r²SCAN run on Sb at the Σ19 (116)[1-10] STGB in bcc Mo, Mo substitutional site, 1.6 Å off the boundary plane, 1 solute/0.61 nm² (remark: this method missed its lab check) finished: E_seg relative to a substitutional site in bulk Mo (negative if bound) = -1.21 eV